polar orthorhombic (Pca21) Hf0.5Zr0.5O2 with Y on 12.5% of the cation sites and compensating vacancies on 3.12% of the O sites, (001) film at +2% biaxial strain, one quasi-random Hf14Zr14Y4O62 cell, single domain, axis 1 the long one and 3 along the polarization as counted from fluorite / DFT (PBEsol) (remark: not checked against measurements) / elastic stiffness C11: 247 GPa / elastic stiffness C22: 328 GPa / elastic stiffness C33: 331 GPa / elastic stiffness C23: 106 GPa / elastic stiffness C13: 84 GPa / elastic stiffness C12: 79 GPa